Task: estimate the r2SCAN result for a Ti4GaC3 MAX phase(10-10) slab.
Answer: surface energy 2.12 J/m2